Within r2SCAN+rVV10, C2H3CdCl2N3S [P21/c] is found to have an average partial charge on cadmium by Bader partitioning of 1.24 e, an average partial charge on carbon by Bader partitioning of 0.75 e, an average partial charge on nitrogen by Bader partitioning of -0.97 e, an average partial charge on hydrogen by Bader partitioning of 0.37 e, an average partial charge on sulfur by Bader partitioning of 0.42 e and an average partial charge on chlorine by Bader partitioning of -0.68 e.
Within r2SCAN, ZrCo5Ga7 [Imm2] is found to have a minimum Co–Co interatomic distance of 2.40 Å, a shortest Co–Ga bond length of 2.41 Å and a shortest Zr–Ga bond length of 2.80 Å.